PrH3 (Fm-3m): calculated and measured properties

Density: calculated: r²SCAN 5.79 g/cm³ | expt.: 5.813 g/cm³ (X-ray); 5.56 g/cm³ (fcc)